The reaction Si-H + H2S → Si-SH + H2 of one molecule with one Si-H bond in hydrogenated amorphous silicon carbonitride (SiCN:H) with 39% H (modelled as Si36N22C28H54) (at one 1.5 Å bond picked for a low product, with the attacked Si bonded to 1 H, 1 N and 2 C, and the leaving H to 1 Si) was studied in transition-state theory on r2SCAN+rVV10 (remark: not checked against measurements; the glass is a bond-switching model; no tunnelling or back reaction), where its decadic logarithm of the kinetic prefactor in s⁻¹ with the zero-point vibrational term at 900 °C equals 11.3.
The reaction Si-O + HF → Si-F + H-O of one molecule with one Si-O bond in Si27C18O45H54 model of organosilicate glass (SiCOH) with a methyl-to-silicon ratio of 2:3 (attack at the Si of one SiO3C1 unit, 1.64 Å bond picked for low saddle-point energy, leaving O shared by 2 Si with a bridging angle of 127°) was studied in transition-state theory on r2SCAN+rVV10 (remark: not checked against measurements; the glass is a bond-switching model; no tunnelling or back reaction), where its decadic logarithm of the kinetic prefactor in s⁻¹ with the zero-point vibrational term at 900 °C equals 12.3.